DFT results

r2SCAN+rVV10 with HSE06 band edges gives O on Br's site in Nb3SBr7 (space group P3m1) (site 3d at 0.83 0.17 0.73) a ZPL energy for hole capture by the -1 charge state of 1.22 eV, a Franck–Condon shift for hole capture at charge -1 of 0.29 eV, a mean phonon energy Eph for capture of a hole by the -1 charge state of 42 meV, a lower limit of the Huang-Rhys parameter for hole capture at q = -1 of 7.0, a classical energy barrier for hole capture by multiphonon emission at charge -1 of 0.72 eV and a PL peak position for radiative hole capture by the -1 charge state of 0.92 eV.
r2SCAN with HSE06 band edges predicts that Cl on O's site in Na5Pr4Si4O16F (space group I-4) (site 8g at 0.11 0.38 0.03) has a ZPL energy for hole capture by the -1 charge state of 4.85 eV, a Franck–Condon shift for hole capture at charge -1 of 1.54 eV, a mean phonon energy Eph for capture of a hole by the -1 charge state of 68 meV, a lower limit of the Huang-Rhys parameter for hole capture at q = -1 of 22.6, a classical energy barrier for hole capture by multiphonon emission at charge -1 of 1.79 eV and a PL peak position for radiative hole capture by the -1 charge state of 3.31 eV.
r2SCAN with HSE06 band edges predicts that Nb on Cu's site in sulvanite Cu3NbS4 (space group P-43m) has a ZPL energy for electron capture by the +1 charge state of 1.35 eV, a relaxation energy E_rel (electron capture, initial charge +1) of 0.04 eV, a luminescence band maximum for radiative capture of an electron by the defect with charge +1 of 1.31 eV and a full width at half maximum of the emission band at 300 K for electron capture at charge +1 of 0.10 eV.
r2SCAN with HSE06 band edges predicts that C on N's site in Ge2ON2 (space group Cmc21) (remark: further charges may be stable) has a ZPL energy for hole capture by the -1 charge state of 2.53 eV, a Franck–Condon shift for hole capture at charge -1 of 0.80 eV, a mean phonon energy Eph for capture of a hole by the -1 charge state of 61 meV, a lower limit of the Huang-Rhys parameter for hole capture at q = -1 of 13.2, a classical energy barrier for hole capture by multiphonon emission at charge -1 of 0.93 eV and a PL peak position for radiative hole capture by the -1 charge state of 1.73 eV.
r2SCAN+rVV10 with HSE06 band edges predicts that a selenium vacancy (V_Se) in orthorhombic lithium selenoindate (space group Pna21) (at (0.08, 0.63, 0.38), Wyckoff 4a) has a ZPL energy for electron capture by the +2 charge state of 1.44 eV, a relaxation energy E_rel (electron capture, initial charge +2) of 1.11 eV, a ⟨ħω⟩ (e⁻ capture, initial q = +2) of 8 meV, a HR factor S, lower limit (e⁻ capture, charge state +2) of 141.3 and a classical barrier for nonradiative electron capture in the +2 charge state of 0.02 eV.
r2SCAN+rVV10 with HSE06 band edges gives a hafnium atom occupying a lanthanum lattice site (Hf_La) in tetragonal LaPS4 (space group I41/acd) (at (0, 0.25, 0.38), Wyckoff 8a) (remark: further charges may be stable) a ZPL energy for hole capture by the -1 charge state of 2.46 eV, a Franck–Condon shift for hole capture at charge -1 of 1.00 eV, a mean phonon energy Eph for capture of a hole by the -1 charge state of 24 meV, a lower limit of the Huang-Rhys parameter for hole capture at q = -1 of 42.0, a classical energy barrier for hole capture by multiphonon emission at charge -1 of 0.54 eV and a PL peak position for radiative hole capture by the -1 charge state of 1.46 eV.
r2SCAN with HSE06 band edges predicts that an oxygen vacancy (Vac_O) in monoclinic WV2O8 (space group Cm) (at (0.0, 0, 0.62), Wyckoff 2a) (remark: further charges may be stable) has a ZPL energy for hole capture by the +1 charge state of 2.40 eV, a Franck–Condon shift for hole capture at charge +1 of 0.70 eV, a mean phonon energy Eph for capture of a hole by the +1 charge state of 91 meV, a lower limit of the Huang-Rhys parameter for hole capture at q = +1 of 7.7, a classical energy barrier for hole capture by multiphonon emission at charge +1 of 1.04 eV and a PL peak position for radiative hole capture by the +1 charge state of 1.70 eV.
r2SCAN+rVV10 with HSE06 band edges gives Sn on Bi's site in La4Bi2S9 (space group Pnma) (site 4c at 0.43 0.25 0.44) a ZPL energy for electron capture by the 0 charge state of 0.91 eV, a relaxation energy E_rel (electron capture, initial charge 0) of 0.33 eV, a ⟨ħω⟩ (e⁻ capture, initial q = 0) of 30 meV, a HR factor S, lower limit (e⁻ capture, charge state 0) of 11.1, a classical barrier for nonradiative electron capture in the 0 charge state of 0.26 eV and a luminescence band maximum for radiative capture of an electron by the defect with charge 0 of 0.58 eV.